Computed values

Ruddlesden–Popper FFeO3Sr2
functional: r²SCAN+U
magnetization M: 0.00 μB/atom

hexagonal Mn12P7Sm2 (P-6)
functional: r²SCAN
volume per atom: 14.4 Å3/atom

triclinic Ag2Cl8CrRb (P-1)
functional: r²SCAN+U+rVV10
electron effective mass at 18° from the normal to the ab plane: 6.6 m_e
electron effective mass m_e* at 20° to [1−10]: 13 m_e

triclinic Al4Cu7Ga (P-1)
functional: r²SCAN
450 nm reflectance: 65 %
550 nm reflectance: 62 %
633 nm reflectance: 59 %
650 nm reflectance: 59 %